First-principles data

With DFT (r2SCAN), we obtain for trigonal NaGeAsS (P3m1) a net magnetic moment of 0.00 μB/atom. Calculations on CaCu5-type lanthanum pentanickel with DFT-PBEsol (remark: the magnetic order is undecided) yield a net magnetic moment of 0.21 μB/atom. Calculations on tetragonal RhHg₂ (P4/mmm) with r2SCAN+rVV10 yield a net magnetic moment of 0.00 μB/atom. Calculations on orthorhombic Ac₂SnTe₄Se₃ (Cmcm) with r2SCAN+rVV10 yield a net magnetic moment of 0.00 μB/atom.